Calculated properties

At the DFT-PBEsol level, K4ThSe4 (No. 12) shows a Debye temperature derived from elastic moduli of 163.7 K. According to DFT-r2SCAN, GaAl4N2As3 (No. 119) has a Debye temperature derived from elastic moduli of 486.3 K. At the DFT-r2SCAN level, TlLiZnS2 (No. 119) shows a Debye temperature derived from elastic moduli of 197.3 K. At the PET-OMAD-S (machine-learned potential) level, Ge10SiC (No. 8) shows a Debye temperature derived from elastic moduli of 352.7 K. According to DFT-r2SCAN, B2 PuSe has a Debye temperature derived from elastic moduli of 211.9 K. At the DFT-PBEsol level, ordered MgS0.5Se0.5 (No. 156) shows a Debye temperature derived from elastic moduli of 281.0 K. At the DFT-r2SCAN level, Sc2TiN3 (Cmmm) shows a Debye temperature derived from elastic moduli of 937.9 K. At the DFT-PBEsol level, RbTlSc2Te4 (No. 187) shows a Debye temperature derived from elastic moduli of 195.2 K. According to DFT-PBEsol, V4Ni (No. 69) (P = 12 GPa) has a Debye temperature derived from elastic moduli of 433.5 K. At the PET-OMat-S (machine-learned potential) level, TiV2CN2 (No. 139) shows a Debye temperature derived from elastic moduli of 858.1 K. According to DFT-r2SCAN, Sr2CdZnO2Se2 (No. 156) (in the Sr2CdZnO2S2 lattice) has a Debye temperature derived from elastic moduli of 282.3 K. According to DFT-PBEsol, Sn4C3O (No. 65) has a Debye temperature derived from elastic moduli of 449.9 K. At the DFT-r2SCAN level, CrIr2Zn (No. 123) shows a Debye temperature derived from elastic moduli of 402.6 K. According to DFT-r2SCAN, MgPbSnSe3 (P3m1) has a Debye temperature derived from elastic moduli of 242.3 K. At the DFT-PBEsol level, Sc2S2Te (No. 71) shows a Debye temperature derived from elastic moduli of 329.5 K. At the SG4 level, YBO2Se (No. 36) shows a Debye temperature derived from elastic moduli of 281.2 K. According to DFT-PBEsol, TaIr5 (No. 12) has a Debye temperature derived from elastic moduli of 419.8 K. At the DFT-PBEsol level, YGa3N4 (No. 25) shows a Debye temperature derived from elastic moduli of 452.5 K. At the DFT-PBEsol level, ordered Si0.5Sn0.5 (No. 156) shows a Debye temperature derived from elastic moduli of 318.9 K. According to DFT-PBEsol, MnInSi (Pnma) has a Debye temperature derived from elastic moduli of 376.4 K. According to DFT-PBEsol, KAu2AsO4 (No. 23) has a Debye temperature derived from elastic moduli of 139.5 K. According to DFT-PBEsol, SrInAlF6 (No. 149) has a Debye temperature derived from elastic moduli of 165.4 K. At the DFT-r2SCAN level, Ti3Rh (No. 63) shows a Debye temperature derived from elastic moduli of 419.2 K. According to MACE-MPA-0 (machine-learned potential), In4GaB2Sb7 (No. 44) has a Debye temperature derived from elastic moduli of 195.3 K. At the DFT-HSE06 level, K2AlInSb2 (No. 8) shows a Debye temperature derived from elastic moduli of 169.1 K. At the PET-OMAD-S (machine-learned potential) level, InGaAl2BP5 (No. 8) shows a Debye temperature derived from elastic moduli of 453.3 K. According to DFT-r2SCAN, ZnGd3O (No. 166) (in the MgGd3O lattice) has a Debye temperature derived from elastic moduli of 255.1 K. According to DFT-PBEsol, MgPtPd2 (P4/mmm) has a Debye temperature derived from elastic moduli of 304.6 K. At the DFT-r2SCAN level, Hf3Rh (No. 63) shows a Debye temperature derived from elastic moduli of 204.3 K. At the DFT-PBEsol level, Cd3SeTe2 (P-3m1) shows a Debye temperature derived from elastic moduli of 208.2 K. According to DFT-PBEsol, BaAg2 (No. 74) (in the BaZn2 lattice) has a Debye temperature derived from elastic moduli of 176.6 K. According to DFT-HSE06, SrRu2Ga5 (No. 71) has a Debye temperature derived from elastic moduli of 274.8 K.